Calculated properties

crystal; space group; functional; remark; result
ordered Sn₀.₅Ge₀.₅Te; R3m; HSE06 hybrid DFT; -; computed direct gap E_g^dir 0.76 eV
KNa₄LiAlAs₃; P-1; r2SCAN meta-GGA; -; computed direct gap E_g^dir 1.40 eV
Be₃Al₂SiS₈; P-4; HSE06 hybrid DFT; -; computed direct gap E_g^dir 3.70 eV
AgMn₄O₈; Cm; HSE06 hybrid DFT; -; computed direct gap E_g^dir 1.94 eV
BiIn7Sb2Te6; C2; HSE06 hybrid DFT; -; "computed direct gap E_g^dir 0.82 eV; mass density 5.76 g cm⁻³; formation energy with respect to competing phases 39 meV/atom"
SnGeSi₄; P2/m; HSE06 hybrid DFT; -; computed direct gap E_g^dir 0.59 eV
CsSnON; Pbca; HSE06 hybrid DFT; -; computed direct gap E_g^dir 2.31 eV
Ni₆GeO₈; Fm-3m; r2SCAN+U+rVV10; -; computed direct gap E_g^dir 3.90 eV
CuGaGeSiAs₄; I-4; r2SCAN meta-GGA; -; computed direct gap E_g^dir 0.38 eV
La2MgO4; Cmce; PBE0; -; "computed direct gap E_g^dir 5.57 eV; computed band gap in the presence of spin-orbit coupling 5.53 eV; mass density 6.34 g cm⁻³; formation energy with respect to competing phases 56 meV/atom"
NaErO₂; R-3m; HSE06 hybrid DFT; 4f levels left out; computed direct gap E_g^dir 5.89 eV
ordered ZnI₂.₅Cl₀.₅; C2/c; r2SCANh; -; "computed direct gap E_g^dir 2.86 eV; computed band gap in the presence of spin-orbit coupling 2.65 eV; mass density 4.11 g cm⁻³; formation energy with respect to competing phases 12 meV/atom"